First-principles data

[r2SCAN+rVV10 on rev-vdW-DF2 geometries] bare rutile TiO2(110), ordered monolayer of the thiol C2H6S (R-SH → RS* + H*, R = ethyl, H* on a surface anion), 2.61 molecules per nm², 1 per cell (remark: not checked against measurements; sensitive to the slab's thickness; protons moved, so the layer isn't quite the equation's product): reaction energy per molecule (from the uncoated surface and the gas, negative if favourable) = -1.13 eV
[r2SCAN+rVV10 on rev-vdW-DF2 geometries] pristine (111) facet of Ag, ordered monolayer of the phosphonic acid C11H26NO3P (R-PO(OH)2 → RPO3H* + ½ H2, R = 11-aminoundecyl), grafting density 3.47 molecules/nm², 1 per simulation cell (remark: not checked against measurements): reaction energy per molecule (from the uncoated surface and the gas, negative if favourable) = -2.27 eV, work function of the uncoated surface = 4.56 eV
[rev-vdW-DF2] bare NiAl(110), ordered monolayer of the carboxylic acid C12H24O2 (R-COOH → RCOO* + ½ H2, R = undecyl), 4.33 molecules per nm², 1 per cell (remark: not checked against measurements): reaction energy per molecule (from the uncoated surface and the gas, negative if favourable) = -2.38 eV, reaction energy per area (from the uncoated surface and the gas, negative if favourable) = -10.3 eV/nm², work function of the uncoated surface = 4.95 eV
[r2SCAN+rVV10 on rev-vdW-DF2 geometries] unfunctionalized RuAl(110), ordered monolayer of the amine C18H39N (R-NH2 → RNH2*, R = octadecyl), grafting density 5.32 molecules/nm², 2 per simulation cell (remark: not checked against measurements; r2SCAN+rVV10's magnetism here may be an artefact): reaction energy per molecule (from the uncoated surface and the gas, negative if favourable) = -2.49 eV, work function of the uncoated surface = 4.81 eV
[optB88-vdW on rev-vdW-DF2 geometries] unfunctionalized GaN(10-10), ordered monolayer of the thiol C10H5F17S (R-SH → RS* + H*, R = 1H,1H,2H,2H-perfluorodecyl, H* on a surface anion), grafting density 2.43 molecules/nm², 2 per simulation cell (remark: not checked against measurements): reaction energy per molecule (from the uncoated surface and the gas, negative if favourable) = -3.92 eV
[r2SCAN+rVV10 on rev-vdW-DF2 geometries] bare AlN(10-10), ordered monolayer of the phosphonic acid C6H2F5O3P (R-PO(OH)2 → RPO3H* + H*, R = pentafluorophenyl, H* on a surface anion), 2.59 molecules per nm², 2 per cell (remark: not checked against measurements; protons moved, so the layer isn't quite the equation's product): reaction energy per molecule (from the uncoated surface and the gas, negative if favourable) = -7.22 eV